1. MoHfN [P3m1, #156]: WC (remark: doubtful: it includes the strain energy of another functional's geometry) formation energy -0.90 eV/atom